Calculated properties

With DFT (PBEsol), we obtain for a (110)-oriented film of intermetallic Y5RuCu4 (thickness ~7 Å, Au replacing the outermost Cu atoms) an average nearest-neighbor distance of 2.892 Å, a thickness between the outermost atoms of 5.080 Å and a nearest-neighbour separation between a substitutional atom and the host film of 2.869 Å.
Calculations on a (110)-oriented intermetallic WCu4Al3 surface [No. 123] (t_film = 5.8 Å) with r2SCAN meta-GGA yield an average nearest-neighbor distance of 2.493 Å, a distance between the top and bottom atomic planes of the slab of 4.428 Å and a minimum interatomic distance of 2.441 Å.
Calculations on the (001) surface of Ba2CoN2 [I4/mmm] (12.7 Å film) with DFT (PBEsol) yield an average nearest-neighbor distance of 2.154 Å, a distance between the top and bottom atomic planes of the slab of 10.07 Å and a minimum interatomic distance of 1.693 Å.
With r2SCAN meta-GGA, we obtain for a (110)-oriented intermetallic YAuAgAl surface [No. 216] (t_film = 9.5 Å) an average nearest-neighbor distance of 2.726 Å, a distance between the top and bottom atomic planes of the slab of 8.813 Å and a minimum interatomic distance of 2.614 Å.